crystal; symmetry; method; electric field gradient (EFG) Vzz at strontium nuclei [×10²¹ V/m²]; EFG asymmetry parameter η at the Sr site; magnitude of the Sr quadrupole coupling constant [MHz]; frequency of the uppermost Sr NQR line [MHz]
SrS4O13; C2/c; r2SCAN meta-GGA; 3.94; 0.72; 29.1; 4.64